Computed values

Within PBE0+SOC, BiCuHfS₄ (space group Imma) is found to have a calculated energy gap of 1.7 eV. CsLiSnF6 (space group P312) was studied in r²SCAN, where its calculated energy gap equals 6.5 eV.